DFT results

Ag3 F7 Hf1 (Cm, No. 8) (-2.4% [100] uniaxial strain) was studied in GGA-PBEsol, where its V/N equals 14.5 A^3/atom.

Ga8 N3 Sb5 (P3m1, No. 156) was studied in r²SCAN, where its DOS near EF (about ±0.4 eV) equals 0.167 states/eV per atom.